Calculated properties

Compound  Space group  Case  Functional  Remark  Result
bare (0001) β-Si3N4  -  N atom (bonded to 2 C, and to Si of the surface) of intact adsorbed pyridine, surface coverage 0.67 nm⁻²  r2SCAN ΔSCF on r2SCAN+rVV10 geometries  not checked against measurements; the surface is metastable, as it has a lower form  core-level N 1s binding-energy shift (relative to N bonded to 2 C in gaseous pyridine) -0.91 eV; initial-state part of the N 1s shift (relative to N bonded to 2 C in gaseous pyridine) 0.68 eV; final-state (screening) part of the N 1s shift (relative to N bonded to 2 C in gaseous pyridine) -1.59 eV
amorphous Al2O3 with 7.2 F atoms/nm²  -  N atom (bonded to 2 H and N, and to Al of the surface) of intact adsorbed N2H4, surface coverage 0.90 nm⁻²  HSE06 ΔSCF on r2SCAN+rVV10 geometries  not checked against measurements; one small patch, and a learned potential made the glass; the surface is metastable, as it has a lower form  N 1s binding energy minus that of N bonded to 2 H and N in gaseous N2H4 2.41 eV
amorphous SiO2 with 4.1 F atoms/nm²  -  N atom (bonded to H and 2 C; donating an H bond to F) of intact adsorbed imidazole, surface coverage 0.69 nm⁻²  HSE06 ΔSCF on r2SCAN+rVV10 geometries  not checked against measurements; one small patch, and a learned potential made the glass; the surface is metastable, as it has a lower form  core-level N 1s binding-energy shift (relative to N bonded to H and 2 C in gaseous imidazole) 1.12 eV
GaN  -  As(Ga), charge +2, atom: N with 1 As at 1.83 Å and 3 Ga at 2.04 to 2.05 Å, 1.8 Å from the defect  HSE06 ΔSCF on r2SCAN geometries  such values missed their lab check  binding-energy shift of the N 1s photoemission peak from its position in the defect-free material 1.91 eV
monoclinic HfO2  P21/c  N on O's site next to S on O's site, charge -1, on the O site with 3 Hf at 2.04 to 2.14 Å and the O site with 4 Hf at 2.14 to 2.25 Å, atom: N with 4 Hf at 2.11 to 2.19 Å and 4 O at 2.55 to 2.71 Å, part of the defect  HSE06 ΔSCF on r2SCAN geometries  such values missed their lab check  N 1s core-level shift with respect to N_O in the -1 charge state 0.10 eV
(001)-oriented anatase TiO2 after surface hydroxylation (4.7 × 10¹⁴ terminal OH groups/cm²)  -  N atom (in C5H16NSi, which has no bond to the surface; bonded to H, 2 C and Si; donating an H bond to O) of reacted SiMe3(NMe2) (turned into C5H16NSi (with H from the slab, with no bond to the surface)), surface coverage 0.78 nm⁻²  r2SCAN ΔSCF on r2SCAN+rVV10 geometries  not checked against measurements; the real surface's full reconstruction is left out; other products may be lower  N 1s CLS (reference: N bonded to 2 C and 1 Si in gaseous TMSDMA) 2.87 eV; initial-state N 1s binding-energy shift vs. N bound to 2 C and Si in gas-phase (dimethylamino)trimethylsilane (DMATMS) 3.94 eV; relaxation contribution to the N 1s XPS chemical shift (referenced to N with 2 C and one Si as bonded neighbors in TMSDMA vapor) -1.07 eV
sinoite (Si2N2O)  -  V(O), charge -2, atom: N with 3 Si at 1.67 to 1.77 Å, 2.8 Å from the defect  HSE06 ΔSCF on r2SCAN geometries  such values missed their lab check  binding-energy shift of the N 1s photoemission peak from its position in the defect-free material -2.68 eV
Ru(0001), with a quarter layer of O in hcp hollows (2×2)  -  N atom (bonded to 2 C, and to Ru of the surface) of intact adsorbed imidazole, coverage 0.99 per nm²  r2SCAN ΔSCF on r2SCAN+rVV10 geometries  not checked against measurements  core-level N 1s binding-energy shift (relative to N bonded to 2 C in gaseous imidazole, after adding the adsorbate-free surface's work function) 0.36 eV; initial-state part of the N 1s shift (relative to N bonded to 2 C in gaseous imidazole, after adding the adsorbate-free surface's work function) 3.03 eV; final-state (screening) part of the N 1s shift (relative to N bonded to 2 C in gaseous imidazole, after adding the adsorbate-free surface's work function) -2.67 eV